Simulation summary

| Compound | Symmetry | Theory | Elastic constant C44 [GPa] | Poisson's ratio (Hill average) | Longitudinal speed of sound in a polycrystal [km/s] | Transverse speed of sound in a polycrystal [km/s] | Elastic Debye temperature [K] |
|---|---|---|---|---|---|---|---|
| Ni2Si2Ti | P4/nmm, #129 | MACE-MPA-0 (machine-learned potential) | 63.06 | 0.338 | 6.419 | 3.174 | 447.8 |